First-principles data

With r2SCAN+rVV10//rev-vdW-DF2, we obtain for scission of surface-bound CNC(CH2)NC into surface-bound CH2CNC and CN on Ru(0001) (remark: not checked against measurements) a reaction energy (each species adsorbed separately) of 0.11 eV.
Calculations on the reaction HfCp(NMe2)3 → C11H22HfN3* + H* (by C-H scission; HfCp(NMe2)3 = (cyclopentadienyl)tris(dimethylamido)hafnium) at a full inhibitor layer of trimethoxy(propyl)silane (bound by Si(nPr)(OMe)3 → SiC5H13O2* + CH2O* + ½ H2; 2.0 per nm²) on clean (110) surface of tungsten (at a gas pressure of 10 Pa, in a 1.48 nm² simulation cell) with transition-state theory on optB88-vdW//r2SCAN+rVV10 (remark: not checked against measurements; a product has no bond to the surface, and might desorb; assumes that the H is carried off; the inhibitors move aside, over an unknown barrier; with estimated vibrations) yield a log10 of the net rate per site in s⁻¹, ignoring competing reactions (150 °C) of -13.4, a log10 of the net rate per site in s⁻¹, ignoring competing reactions (250 °C) of -12.2 and a log10 of the net rate per site in s⁻¹, ignoring competing reactions (350 °C) of -11.4.
Calculations on the band of the O-H stretch of hydrogen-bonded OH2 bonded to Zr (3 modes per cell) on hydroxylated m-ZrO2(-111) with 2.3 terminal OH, 2.3 bridging OH and 2.3 adsorbed H2O per nm² (in-plane cell area of 1.3 nm²) with DFT-PBEsol yield a mean length of the stretching bonds of 1.035 Å.
With HSE06-D3(BJ)//r2SCAN+rVV10, we obtain for the reaction Ga(hfac)2* + F* + Hhfac(g) → Ga(hfac)3* + HF(g) at a top Ga atom (originally bonded to 3 F and 2 O) on fluorinated β-Ga2O3(010), with 11.6 F per nm² (1.37 nm² cell) (remark: not checked against measurements; a state may be metastable; crowded by its periodic images; the surface is metastable, as it has a lower form) a reaction energy of the ligand's uptake of 0.89 eV.
With optB88-vdW//rev-vdW-DF2, we obtain for Al(CH3)2F(ads) on Mo(111) (remark: the same calculation in rev-vdW-DF2 missed its lab check on binding energies) a harmonic free energy of adsorption at 10 Pa (200 °C) of -1.48 eV, a harmonic free energy of adsorption at 10 Pa (300 °C) of -1.18 eV and a harmonic free energy of adsorption at 10 Pa (400 °C) of -0.89 eV.
Calculations on a Zn atom (bonded to 5 O; 3.73 Å from the defect) at an O vacancy (charge +2; the missing O was bonded to 1 In, 1 Ga and 2 Zn; nearest metals Ga at 2.0 Å, Zn at 2.1 Å, Zn at 2.2 Å, In at 2.4 Å and Ga at 3.5 Å) in InGaZnO4 (amorphous) with HSE06 on r2SCAN geometries (remark: such values missed their lab check; a learned potential made the glass) yield a quadrupole coupling C_Q of ⁶⁷Zn of -22.0 MHz.
Calculations on the band of the symmetric Si-N stretch of N bonded to two C and Si (one mode per cell) at the reacting site after the step O-H* + SiMe2(NMe2)2 → O-SiMe(NMe2)2* + CH4 on hydroxylated (101) face of α-cristobalite SiO2 with 4.9 OH nm⁻² present as single silanols (in-plane cell area of 1.6 nm²) with r2SCAN+rVV10 (remark: such values missed their lab check in r2SCAN+rVV10; the product may have lower forms; less sure, as it couples to atoms that were held) yield a harmonic wavenumber of 577 cm-1 and a harmonic wavenumber with D in place of H of 521 cm-1.
With HSE06-D3(BJ) on r2SCAN+rVV10 geometries, we obtain for a single H2O molecule on suspended graphene with one H-terminated nanopore (one six-atom ring missing, one H on each of 6 rim atoms) (remark: r2SCAN+rVV10 missed its lab check on the few such cases measured) an adsorption energy (in its physisorption well, negative if bound) of -0.300 eV.
Calculations on a heterobilayer with WS2 on top of polar CuGaP2Se6 (commensurate 2×2/1×1 heterobilayer, strain applied to the polar layer, whose dipole points at WS2 on its Cu side) with r2SCAN+rVV10 (remark: not checked against measurements) yield a conduction band offset (WS2's edge minus the polar layer's) of 0.433 eV and a conduction band edge of WS2 relative to the vacuum below the polar layer of -4.289 eV.
Calculations on gaseous MeNHNH2⁺ (doublet, cation of: methylhydrazine) with ωB97X-D3(BJ) yield a shortest C-H bond length of 1.088 Å, a longest C-H bond length of 1.094 Å, a C-N bond length of 1.457 Å, a N-H bond length of 1.012 Å and a N-N distance of 1.311 Å.
With ωB97M-V//r2SCAN+rVV10, we obtain for the reaction Hf* + F* + Si(CH3)3(OCH3)(g) → Hf(OCH3)* + SiF(CH3)3(g) at a top Hf atom (originally bonded to already come out onto the surface, 6.3 Å from its site, and has 6 F) on fluorinated m-HfO2(-111) with 18.3 F/nm² (with surface reconstruction, 1.31 nm² surface cell) (remark: not checked against measurements; includes a rearrangement of the surface; the surface has many rebuilt forms, and lower ones may exist; the surface is metastable, as it has a lower form) a reaction energy of the ligand's uptake of -0.46 eV.
Calculations on AlH2(EtCp) adsorbed on Al/Co-terminated CoAl(110) with r2SCAN+rVV10//rev-vdW-DF2 (remark: the same calculation in rev-vdW-DF2 missed its lab check on binding energies; some starts fell apart, so it may be short-lived; the slab's lower magnetic state isn't used) yield a harmonic free energy of adsorption at 10 Pa (200 °C) of -3.09 eV, a harmonic free energy of adsorption at 10 Pa (300 °C) of -2.77 eV and a harmonic free energy of adsorption at 10 Pa (400 °C) of -2.45 eV.
Calculations on the gas-phase dissociative electron attachment e⁻ + SnF3(OH) → SnF2(OH) + F⁻ with CCSD(T)//ωB97X-D3(BJ) (remark: not checked against measurements) yield a thermochemical threshold energy at 0 K of 1.41 eV.
With r2SCAN+rVV10, we obtain for a surface Ti atom (bonded to 6 O; 3.5 Å below the surface's top heavy atom; one of 4 alike) of hydroxylated tetragonal SrTiO3(001), SrO-ended, with 3.3 OH that bridge two Sr and 3.3 lattice OH per nm² (remark: the real surface's full reconstruction is left out; the surface is metastable, as it has a lower form) a shortest bond length Ti-O of 1.85 Å and a longest bond length Ti-O of 2.02 Å.
With PBEsol on r2SCAN+rVV10 geometries, we obtain for a free-standing (100) slab of tetragonal (P42/nmc) Hf0.5Zr0.5O2 with 8 cation layers (orientation given in the axes of a 3.6 × 3.6 × 5.2 Å cell, Hf planes alternating with Zr planes, 3 H2O per surface, in-plane cell area 37 Å²) (remark: not checked against measurements) an energy of the crystal that it was cut from relative to the bulk monoclinic (P21/c) phase of 106.7 meV per cation.
Calculations on [ZnF(OH)(H2O)3] (solvent: water) (trig. bipyramidal, 2S + 1 = 1) with ωB97M-V/SMD//B3LYP-D4 with no outer waters yield a HOMO energy of -10.137 eV, a LUMO energy (may be a diffuse state) of 0.623 eV, a continuum solvation energy of -208.3 kJ/mol and a dipole moment of 12.60 D.
With DD-PBE0, we obtain for an O vacancy in amorphous In-Ga oxide (In:Ga = 1:2) (180-atom sample no. 2, Fermi level at the conduction band minimum, against ½O2) (remark: a learned potential made the glass; not checked against measurements; corrected for the glass's own relaxation) a lowest formation energy plus long-range migration barrier (charge +2) of 5.07 eV.
Calculations on gaseous MoO2(CH3)Br with ωB97X-D3(BJ) yield a dipole moment of 2.48 D.
With rev-vdW-DF2, we obtain for the reaction Co(acac)3(g) + 2 SiH2Cl2(g) → CoSi2(s) + 2 CH3CCH(g) + 3 CH2CO(g) + 3 CO(g) + 7/2 H2(g) + 4 HCl(g) (acac: acetylacetonate) (remark: this method missed its lab check, putting depositions too far uphill) an electronic reaction energy of 14.93 eV, a reaction free energy with each gas at 1 bar (200 °C) of 4.38 eV, a reaction free energy with each gas at 1 bar (300 °C) of 2.50 eV and a reaction free energy with each gas at 1 bar (400 °C) of 0.62 eV.
With TASK on r2SCAN geometries, we obtain for 4H-SiC (P63mc) with As on 0.781% of the Si sites (3.8×10²⁰ cm⁻³) (periodic array of neutral dopants, site beside 4 C (quasi-cubic), at the undoped r2SCAN lattice, site symmetry 3m, no spin-orbit coupling) (remark: not checked against measurements; another form is close in energy, and other methods may prefer it; the Fermi level is uncertain) a Fermi level above the conduction band edge of 0.240 eV.
With RPBE//r2SCAN+rVV10, we obtain for the reaction O-H* + ZrCp(NMe2)3 → O-Zr(C5H5)(NMe2)2* + HNMe2 (first ligand exchange) on hydroxylated α-Al2O3(0001), with 15.3 bridging OH per nm² (1.37 nm² cell) (remark: r2SCAN+rVV10 missed its lab check on barriers) an activation barrier (from the adsorbed state) of 1.78 eV, a transition-state energy (relative to the separated reactants) of 2.56 eV and a reverse barrier (from the adsorbed products) of 0.35 eV.
Calculations on the aqueous protolytic equilibrium [ScF(H2O)5]²⁺ ⇄ [ScF(OH)(H2O)4]⁺ + H⁺ with LC-ωPBE-D3(BJ)/SMD//B3LYP-D4 with no outer waters and a literature proton hydration energy (remark: the same calculation in ωB97M-V/SMD missed its lab check; the method's mean absolute error on like measurements is 4.1 log units) yield a pKa at 25 °C of 4.0.
With RPBE//r2SCAN+rVV10, we obtain for the etch step (*Ge)(*Si)SiF2 + HF(g) → (*Ge)SiF3 + *SiH (HF breaking the Si-Si back bond; once the site has reacted with 1 HF) on Si0.5Ge0.5(100)-(2×1), with one H on each dimer atom (at the Si that starts bonded to F at 1.60, F at 1.61, Si at 2.35 and Ge at 2.39 Å, whose 2.35 Å bond breaks, 1.22 nm² cell) (remark: not checked against measurements; one random arrangement of the alloy) an adsorption energy before reaction (negative if bound) of 0.01 eV and a reaction energy (from the separated reactants to the product) of -0.81 eV.
With DFT-PBEsol, we obtain for LaIr3B2 [P6/mmm] (geometry optimized at the r²SCAN level) a ballistic conductance per area (across the (0001) plane) of 0.614 ×10¹⁵ S/m², a ballistic conductance per area (across the (10-10) plane) of 0.367 ×10¹⁵ S/m², a ballistic conductance per area (across the (11-20) plane) of 0.369 ×10¹⁵ S/m² and a ballistic conductance per area (across the (10-11) plane) of 0.565 ×10¹⁵ S/m².
Calculations on the reaction CCCCC* → CCC* + C2* on Si-terminated PtSi(011) (axes b < a < c) with rev-vdW-DF2 (remark: this method missed its lab check; a much lower path may exist) yield an activation barrier from the adsorbed reactant of 2.61 eV.
Calculations on polar orthorhombic HfO2 (space group 29) with cation-site Ca at 3.12% and compensating O vacancies on 1.56% of the O sublattice (coherent with the (001) plane of the polar phase at +3% biaxial strain, in its own most stable orientation, one SQS supercell (Hf31CaO63)) with HSE06 on r2SCAN+rVV10 geometries (remark: not checked against measurements) yield a calculated band gap (counting any defect levels) of 5.29 eV.
Calculations on an O atom (bonded to 2 In and 2 Ga at 1.89 to 2.27 Å) in amorphous indium gallium zinc oxide with an atomic ratio of In:Ga:Zn = 2:1:2 (quenched sample no. 4, free of defects) with LAK on r2SCAN geometries (remark: such values missed their lab check; a learned potential made the glass) yield a quadrupole coupling C_Q of ¹⁷O of -2.49 MHz.
Calculations on an unsupported (100) thin film of I41/amd anatase TiO2 with a thickness of 9 metal-atom layers (bare surfaces) with LDA on r2SCAN+rVV10 geometries (remark: not checked against measurements) yield a surface energy (mean of both faces) of 0.93 J/m² and a magnitude of the difference between its faces' vacuum levels of 0.01 eV.
With RPBE ΔSCF on r2SCAN+rVV10 geometries, we obtain for a surface Ti atom (bonded to 5 N, and to C of the adsorbate; level with the adsorbate-free surface's top heavy atom) beside intact adsorbed hexafluoroacetylacetone (enol) on bare TiN(100) (coverage 0.86 per nm²) (remark: its lab check passed, but had no case like this; its calibration, in a metal, may not carry over; at best metastable, as a reacted form is lower) a core-level Ti 2p3/2 binding energy (from the Fermi level, calibrated to one measured line) of 454.91 eV.
Calculations on a C atom (bonded to 3 H and C) of gaseous propionic acid (EtCOOH) (one molecule in free space) with PBEsol ΔSCF on r2SCAN+rVV10 geometries yield a core-level C 1s binding energy (from the vacuum level, calibrated to one measured line) of 290.95 eV and a core-level C 1s binding-energy shift (relative to C bonded to 4 H in gaseous CH4) of 0.11 eV.
With ωB97M-V without VV10//ωB97X-D3(BJ), we obtain for gaseous IrI(CO)2 (name: dicarbonyliodoiridium) (remark: not checked against measurements) a mean static electronic polarizability of 15.6 Å³.
With DFT-PBEsol, we obtain for charge-compensated La-doped tetragonal HfO2 (P42/nmc) with La on 12.5% of cation sites and vacancies on 3.12% of O sites (coherent with the (001) plane of the polar phase at -2% biaxial strain, in its own most stable orientation, one SQS supercell (Hf28La4O62)) (remark: not checked against measurements; the tetragonal cell is distorted, and is tetragonal only on average) a mean optical permittivity of 5.09.